First-principles data

PBE gives GeMgMn (P4/nmm) a density ρ of 4.35 g/cc, a formation energy ΔEcp relative to the most competing phases of 188 meV atom⁻¹, a cohesive energy Ec of 3.05 eV per atom and a DOS at the Fermi level of 0.16 per eV per atom.